DFT results

According to DFT-r2SCAN, orthorhombic perovskite CaZrO3 (300 K) has a κL,a of 4.0 W m-1 K-1, a phonon thermal conductivity along b of 4.6 W m-1 K-1 and a κL,c of 4.4 W m-1 K-1. When it is measured, the thermal conductivity is 4.6 W/(m K) (commercial dielectric ceramic grade).
According to DFT-r2SCAN, La3AsO3 (#12) (300 K) has a κL,a of 2.1 W m-1 K-1, a phonon thermal conductivity along b of 4.0 W m-1 K-1 and a κL,c of 1.8 W m-1 K-1.
According to r2SCAN+rVV10, CsBeCrSe3 (#63) (600 K) has a κL,a of 2.8 W m-1 K-1, a phonon thermal conductivity along b of 0.55 W m-1 K-1 and a κL,c of 1.4 W m-1 K-1.
At the DFT-r2SCAN level, CuMgZn2Se4 (I-42m) (at 300 K) (remark: metallic, and in good metals electrons carry most of the heat; the lattice part leaves out scattering by electrons, so may be too high) shows a κL,a of 9.3 W m-1 K-1, a phonon thermal conductivity along b of 9.3 W m-1 K-1 and a κL,c of 9.2 W m-1 K-1.
At the DFT-r2SCAN level, CaZnGe2O6 (#15) (600 K) shows a κL,a of 2.6 W m-1 K-1, a phonon thermal conductivity along b of 2.9 W m-1 K-1 and a κL,c of 3.8 W m-1 K-1.
At the r2SCAN+rVV10 level, SrAl2As2 (#166) (300 K) shows a lattice thermal conductivity κL of 12 W m-1 K-1, a monoisotopic lattice thermal conductivity of 12 W m-1 K-1, a lattice thermal conductivity κL for 100 nm grains of 7.9 W m-1 K-1, a thermal diffusivity due to phonons of 8.0 mm²/s, a CV of 1.55 MJ/(m³ K) and a heat-capacity-weighted anharmonic phonon linewidth as a percentage of frequency of 0.76.
According to r2SCAN+U, Ba2CoInO5 (#4) (300 K) has a lattice thermal conductivity κL of 2.6 W m-1 K-1, a monoisotopic lattice thermal conductivity of 2.6 W m-1 K-1, a lattice thermal conductivity κL for 100 nm grains of 2.0 W m-1 K-1, a thermal diffusivity due to phonons of 1.2 mm²/s, a CV of 2.23 MJ/(m³ K) and a heat-capacity-weighted anharmonic phonon linewidth as a percentage of frequency of 3.7.
At the DFT-r2SCAN level, Sr2Ga2O5 (#61) (600 K) shows a κL,a of 1.4 W m-1 K-1, a phonon thermal conductivity along b of 1.2 W m-1 K-1 and a κL,c of 1.8 W m-1 K-1.
According to r2SCAN+U, Ba3MnTa2O9 (#164) (600 K) has a lattice thermal conductivity κL of 2.4 W m-1 K-1, a monoisotopic lattice thermal conductivity of 2.4 W m-1 K-1, a lattice thermal conductivity κL for 100 nm grains of 2.1 W m-1 K-1, a thermal diffusivity due to phonons of 0.87 mm²/s, a CV of 2.78 MJ/(m³ K) and a heat-capacity-weighted anharmonic phonon linewidth as a percentage of frequency of 5.0.
According to DFT-r2SCAN, CuRu2(P2O7)2 (#2) (300 K) has a lattice thermal conductivity κL of 4.5 W m-1 K-1, a monoisotopic lattice thermal conductivity of 4.6 W m-1 K-1, a lattice thermal conductivity κL for 100 nm grains of 3.3 W m-1 K-1, a thermal diffusivity due to phonons of 2.1 mm²/s, a CV of 2.21 MJ/(m³ K) and a heat-capacity-weighted anharmonic phonon linewidth as a percentage of frequency of 1.9.
According to DFT-r2SCAN, Sm3CuSiS7 (#173) (300 K) has a κL,a of 2.2 W m-1 K-1, a phonon thermal conductivity along b of 2.2 W m-1 K-1 and a κL,c of 3.0 W m-1 K-1.
At the DFT-r2SCAN level, Ag2AlBO4 (#82) (300 K) shows a κL,a of 2.9 W m-1 K-1, a phonon thermal conductivity along b of 2.9 W m-1 K-1 and a κL,c of 2.5 W m-1 K-1.
At the DFT-r2SCAN level, Sr2CaPtO6 (#14) (300 K) shows a κL,a of 2.3 W m-1 K-1, a phonon thermal conductivity along b of 2.4 W m-1 K-1 and a κL,c of 2.6 W m-1 K-1.
At the DFT-r2SCAN level, NaTm(SO4)2 (#11) (300 K) shows a κL,a of 2.1 W m-1 K-1, a phonon thermal conductivity along b of 2.0 W m-1 K-1 and a κL,c of 0.92 W m-1 K-1.
At the DFT-r2SCAN level, BeCdSi2P4 (#82) (600 K) shows a κL,a of 9.0 W m-1 K-1, a phonon thermal conductivity along b of 9.0 W m-1 K-1 and a κL,c of 8.5 W m-1 K-1.
At the DFT-r2SCAN level, CaBiO2Cl (#11) (300 K) shows a κL,a of 1.6 W m-1 K-1, a phonon thermal conductivity along b of 5.0 W m-1 K-1 and a κL,c of 2.9 W m-1 K-1.
At the DFT-r2SCAN level, Ho2O2S (#164) (600 K) shows a lattice thermal conductivity κL of 7.4 W m-1 K-1, a monoisotopic lattice thermal conductivity of 7.4 W m-1 K-1, a lattice thermal conductivity κL for 100 nm grains of 5.0 W m-1 K-1, a thermal diffusivity due to phonons of 3.0 mm²/s, a CV of 2.46 MJ/(m³ K) and a heat-capacity-weighted anharmonic phonon linewidth as a percentage of frequency of 2.5.
At the DFT-r2SCAN level, Pd17Se15 (Pm-3m) (at 300 K) (remark: metallic, and in good metals electrons carry most of the heat; the lattice part leaves out scattering by electrons, so may be too high) shows a lattice thermal conductivity κL of 1.5 W m-1 K-1, a monoisotopic lattice thermal conductivity of 1.5 W m-1 K-1, a lattice thermal conductivity κL for 100 nm grains of 1.1 W m-1 K-1, a thermal diffusivity due to phonons of 0.74 mm²/s, a CV of 2.06 MJ/(m³ K) and a heat-capacity-weighted anharmonic phonon linewidth as a percentage of frequency of 2.0.
According to DFT-r2SCAN, Sc2OSe2 (C2/m) (at 300 K) has a κL,a of 5.9 W m-1 K-1, a phonon thermal conductivity along b of 11 W m-1 K-1 and a κL,c of 4.3 W m-1 K-1.
At the r2SCAN+U level, CuNiO2 (#12) (300 K) shows a lattice thermal conductivity κL of 29 W m-1 K-1, a monoisotopic lattice thermal conductivity of 29 W m-1 K-1, a lattice thermal conductivity κL for 100 nm grains of 15 W m-1 K-1, a thermal diffusivity due to phonons of 8.2 mm²/s, a CV of 3.47 MJ/(m³ K) and a heat-capacity-weighted anharmonic phonon linewidth as a percentage of frequency of 1.4.
At the r2SCAN+rVV10 level, Sr2MgP2 (#36) (600 K) shows a lattice thermal conductivity κL of 1.8 W m-1 K-1, a monoisotopic lattice thermal conductivity of 1.8 W m-1 K-1, a lattice thermal conductivity κL for 100 nm grains of 1.4 W m-1 K-1, a thermal diffusivity due to phonons of 1.2 mm²/s, a CV of 1.52 MJ/(m³ K) and a heat-capacity-weighted anharmonic phonon linewidth as a percentage of frequency of 3.3.
At the DFT-r2SCAN level, AgAlS2 (#33) (300 K) shows a lattice thermal conductivity κL of 1.0 W m-1 K-1, a monoisotopic lattice thermal conductivity of 1.0 W m-1 K-1, a lattice thermal conductivity κL for 100 nm grains of 0.79 W m-1 K-1, a thermal diffusivity due to phonons of 0.60 mm²/s, a CV of 1.71 MJ/(m³ K) and a heat-capacity-weighted anharmonic phonon linewidth as a percentage of frequency of 4.0.
At the DFT-r2SCAN level, EuHCl (#129) (600 K) shows a lattice thermal conductivity κL of 1.6 W m-1 K-1, a monoisotopic lattice thermal conductivity of 1.6 W m-1 K-1, a lattice thermal conductivity κL for 100 nm grains of 1.3 W m-1 K-1, a thermal diffusivity due to phonons of 0.78 mm²/s, a CV of 1.99 MJ/(m³ K) and a heat-capacity-weighted anharmonic phonon linewidth as a percentage of frequency of 7.9.
At the DFT-r2SCAN level, ZnSeO3 (#61) (300 K) shows a lattice thermal conductivity κL of 2.4 W m-1 K-1, a monoisotopic lattice thermal conductivity of 2.5 W m-1 K-1, a lattice thermal conductivity κL for 100 nm grains of 1.9 W m-1 K-1, a thermal diffusivity due to phonons of 1.0 mm²/s, a CV of 2.36 MJ/(m³ K) and a heat-capacity-weighted anharmonic phonon linewidth as a percentage of frequency of 3.1.